DFT results

* Y2Hf2O5S2 (space group No. 139): r²SCAN m_h* (ab plane) 0.55 m_e
* Fr2NpI6 (space group No. 225): r²SCAN+rVV10 electron density-of-states effective mass 8.5 m_e, effective density of states for electrons at room temperature 6.2e+20 per cm³, energy of the next same-spin conduction band above the lowest conduction band 0.00 eV, hole mass 4.2 m_e, hole DOS effective mass 7.5 m_e, N_v at room temperature 5.2e+20 per cm³
* WOCl3 (space group P42/mnm): HSE magnitude of the largest W magnetic moment within atomic spheres 0.39 μB
* TaMo5 (space group P4/mmm): r²SCAN formation energy -0.1 eV atom⁻¹
* Li4ZnBr6 (space group No. 9): r²SCAN + spin-orbit coupling valence-band spin splitting 0.00 meV, k-linear spin-splitting coefficient of the valence band 0.07 eV Å, conduction-electron spin splitting 0.00 meV
* V5O4(BO3)2 (space group No. 18): r²SCAN+U shifted to the HSE06 gap static refractive index n(0) 2.14, high-frequency relative permittivity 4.59, refractive index at 589 nm 1.96, long-wavelength birefringence 0.080, Δn(589 nm) 0.999, direct absorption onset at α = 1 μm⁻¹ 1.71 eV
* CmSF (space group P4/nmm): r²SCAN Cm–F nearest-neighbor distance 2.53 Å, Cm–S nearest-neighbor distance 2.88 Å
* CsNbN2 (space group Fd-3m): r²SCAN electron density-of-states effective mass 0.69 m_e, effective density of states for electrons at room temperature 1.4e+19 per cm³, ΔE to next CB 0.00 eV, hole mass 0.57 m_e, hole DOS effective mass 4.3 m_e, N_v at room temperature 2.2e+20 per cm³
* TaNbMn2 (space group No. 123): r²SCAN calculated band gap with SOC 0.00 eV
* VCu6Zn5 (space group No. 65): r²SCAN net spin moment 0.0 μB/atom
* TiNb6In2 (space group C2/m): r²SCAN number of electrons in occupied 5p states per In atom 2.3, centre of gravity of the occupied In 5p states with respect to the Fermi energy -2.64 eV
* Ca8PN4 (space group No. 216): r²SCAN shear modulus G 11.8 GPa, Young's modulus E 32.9 GPa, ν 0.40, crystallographic density D_x 2.31 g/cm³, inverse volume compressibility 52.3 GPa, universal elastic anisotropy index 3.4
* BaTaH7 (space group No. 4): r²SCAN formation energy -0.4 eV atom⁻¹
* Ca2Mg3Cu2 (space group No. 12): r²SCAN Mg–Cu nearest-neighbor distance 2.70 Å, Ca–Cu nearest-neighbor distance 3.01 Å
* CdFeF5 (space group C2/c): r²SCAN+U electron density-of-states effective mass 34 m_e, effective density of states for electrons at room temperature 5e+21 per cm³, energy of the next same-spin conduction band above the lowest conduction band 0.00 eV, hole mass 1.8 m_e, hole DOS effective mass 4.1 m_e, N_v at room temperature 2.1e+20 per cm³
* NaSc3Br8 (space group Cmc21): r²SCAN+rVV10 average QTAIM atomic volume of Na 9.1 Å3, average QTAIM atomic volume of Sc 11.7 Å3, average QTAIM atomic volume of Br 36.4 Å3
* Ca2Cu4Zn3Al (space group P-4m2): r²SCAN interband imaginary permittivity ε″ at 0.5 eV 101, interband imaginary permittivity ε″ at 0.75 eV 65, interband imaginary permittivity ε″ at 1 eV 37, interband imaginary permittivity ε″ at 1.25 eV 28, interband imaginary permittivity ε″ at 1.5 eV 18, interband imaginary permittivity ε″ at 2 eV 7.8
* Ba3Ni2Zn4 (space group C2/m): r²SCAN optical dielectric constant (real part, 633 nm) -6.9, imaginary part of the dielectric function at 633 nm 14
* Au4Bi3Sb (space group Pm-3m): r²SCAN+rVV10 wavelength of the reflectance dip 650 nm, reflectivity at the dip 75 %
* Mg3Ag12Ga (space group No. 123): r²SCAN wavelength of the reflectance dip 450 nm, reflectivity at the dip 53 %
* Ag2CoF5 (space group No. 55): r²SCAN+U+rVV10 (remark: metallic, and in good metals electrons carry most of the heat) Pugh ratio (K/G) 3.58, longitudinal wave velocity 4.25 km s⁻¹, transverse speed of sound 1.92 km s⁻¹, average sound speed v_avg 2.16 km s⁻¹, Θ_D 281 K, minimal lattice thermal conductivity (k_min) 0.86 W/m·K
* HfZrCuZn (space group No. 216): r²SCAN σ_abs/V for a small spherical nanoparticle in water at λ = 400–700 nm 16 μm²/μm³, σ_abs/V for a small spherical nanoparticle in water at λ = 700–1350 nm 5.1 μm²/μm³
* SrSnSb2 (space group No. 140): r²SCAN+rVV10 average net Bader charge per Sr atom 1.39 e, average net Bader charge per Sn atom 0.31 e, average net Bader charge per Sb atom -0.85 e
* C16H13Cl2FN2OS (space group No. 2): r²SCAN + spin-orbit coupling valence-band spin splitting 0.00 meV, k-linear spin-splitting coefficient of the valence band 0.00 eV Å, conduction-electron spin splitting 0.00 meV, conduction-band spin-splitting coefficient α 0.00 eV Å